First-principles data

Crystal; Symmetry; Case; Functional; Lattice thermal conductivity along c at 600 K by the Boltzmann equation in HSE06 [W/(m K)]
Al2SiO5; Pnnm; temperature: 600; HSE06; 6.85